Task: estimate the hybrid DFT (HSE06) result for Cr(Ga) in β-Ga₂O₃ (space group C2/m, No. 12) (charge +2, spin 1/2, on the Ga site with 4 O at a mean 1.84 Å, about Cs symmetry, nucleus: Ga with 6 O at 1.91 to 2.14 Å, 3.4 Å from the atom with the most spin, mean of 2 alike) (remark: the isotropic part lacks core polarization).
Answer: isotropic ⁶⁹Ga hyperfine coupling a 8.89 MHz and axial ⁶⁹Ga hyperfine coupling b (A∥ = a + 2b) 0.45 MHz

Q: What does PBEsol on HSE06 geometries give for Niᵢ in wurtzite GaN (charge +2, spin 1, about C3v symmetry, nucleus: Ga with 4 N at 1.91 to 2.01 Å and 1 Ni at 2.63 Å, 2.63 Å from the atom with the most spin, mean of 3 alike) (remark: the isotropic part lacks core polarization)?
A: The isotropic ⁶⁹Ga hyperfine coupling a is -6.99 MHz and the axial ⁶⁹Ga hyperfine coupling b (A∥ = a + 2b) is 0.74 MHz.

Task: estimate the PBEsol on HSE06 geometries result for V(In) in InGaZnO₄ (space group P2/m, No. 10) (Ga and Zn ordered in rows, charge -1, spin 1, on the In site with 6 O at a mean 2.19 Å, about C2h symmetry, nucleus: Ga with 5 O at 1.87 to 2.17 Å, 4.8 Å from the atom with the most spin, mean of 4 alike) (remark: this charge is never the stable one; the isotropic part lacks core polarization).
Answer: isotropic ⁶⁹Ga hyperfine coupling a -5.26 MHz and axial ⁶⁹Ga hyperfine coupling b (A∥ = a + 2b) 0.21 MHz